DFT results

[DFT-PBEsol] TaNbW2Ru4Co8 (I4mm): N(E) within ~0.4 eV of E_F = 0.929 states/eV per atom, TaWRu₂Co₄–NbWRu₂Co₄ mixing energy (P4mm endmembers as reference) = 0.033 meV per atom
[DFT (r2SCAN)] PbClI (#129), (100)-oriented surface, d_slab = 9.5 Å: average nearest-neighbor distance = 2.885 Å, film thickness measured between the outermost atomic centers = 8.339 Å, shortest interatomic distance d_min = 2.709 Å